{"compound": "thermal ALD of Co on Co(0001) from CoCp(CO)2, then NH3", "system": "doses: 10 Pa for 2 s then 100 Pa for 10 s, with 5 s purges", "method": "a mean-field microkinetic model on optB88-vdW//rev-vdW-DF2 (worse than guessing on published processes)", "remark": "this model missed its lab check; the model has no sink for the precursor's carbon, so any that stays limits growth; saturation is unsure, as dense layers rebuild the surface; no growth of Co, with solid C favoured; that may be false, as this functional puts deposition too far uphill", "net Co growth per cycle (100 °C) [atoms/nm²]": 0.00, "net Co growth per cycle (200 °C) [atoms/nm²]": 0.00, "net Co growth per cycle (300 °C) [atoms/nm²]": 0.076}